Simulation summary

Hf2Fe2CoIrAl2 (space group P-4m2) was studied in r²SCAN, where its Hf 5d orbital occupancy per atom equals 3.2, its occupied Hf 5d band centre relative to the VBM equals -2.91 eV, its Fe 3d orbital occupancy per atom equals 7.0, its occupied Fe 3d band centre relative to the VBM equals -1.35 eV, its Co 3d orbital occupancy per atom equals 7.9 and its occupied Co 3d band centre relative to the VBM equals -1.95 eV.

Within r²SCAN, tetragonal B2 Ir1 La2 N2 Rh1 (space group No. 115) is found to have a σ_abs/V for a small spherical nanoparticle in water at λ = 400–700 nm of 13 μm²/μm³ and a σ_abs/V for a small spherical nanoparticle in water at λ = 700–1350 nm of 6.6 μm²/μm³.

tetragonal calcium yttrium magnesium oxide Ca2YMgO (space group No. 123) was studied in r²SCAN, where its bare conduction-electron plasma energy E_p equals 2.74 eV, its lowest principal unscreened plasma frequency equals 2.18 eV, its lowest plasmon energy ħω_pl equals 8.28 eV, its fraction of incident sunlight absorbed by an opaque specimen equals 52 %, its T_lum (film thickness 10 nm) equals 35 % and its spectral width of the hyperbolic regime equals 0.00 eV.

La4InSn3 (space group Pmm2) was studied in r²SCAN, where its maximum spin moment within an atomic sphere equals 0.16 μB.

Within r²SCAN, orthorhombic Rb-Li-Pb compound Rb3LiPb4 (space group No. 63) is found to have an electron effective mass for density of states calculations of 0.49 mₑ, an effective conduction band density of states (300 K) of 8.7e+18 per cm³, an energy of the next conduction band above the lowest one of 0.05 eV, a hole effective mass m_h* of 0.28 mₑ, a m_dh* of 1.0 mₑ and an effective valence band density of states (300 K) of 2.7e+19 per cm³.

monoclinic cobalt platinum selenide Co3PtSe8 (space group No. 12) was studied in r2SCAN+rVV10, where its optical reflectivity R at 450 nm equals 52 %, its optical reflectivity R at 550 nm equals 48 %, its optical reflectivity R at 633 nm equals 45 % and its optical reflectivity R at 650 nm equals 45 %.

hexagonal strontium palladium gallium germanide Sr3PdGa3Ge2 (space group No. 189) was studied in r²SCAN, where its Pd 4d orbital occupancy per atom equals 9.4, its DOS-weighted average of E − E_F over occupied Pd 4d states equals -2.97 eV, its Ga 4s orbital occupancy per atom equals 1.3, its DOS-weighted average of E − E_F over occupied Ga 4s states equals -5.93 eV, its Ga 4p orbital occupancy per atom equals 2.3 and its DOS-weighted average of E − E_F over occupied Ga 4p states equals -2.61 eV.

Within r²SCAN, trigonal Ac2 F1 N1 O1 (space group No. 156) is found to have a mean Ac Bader volume of 23.4 Å^3, a mean O Bader volume of 15.3 Å^3, a mean N Bader volume of 19.2 Å^3 and a mean F Bader volume of 14.3 Å^3.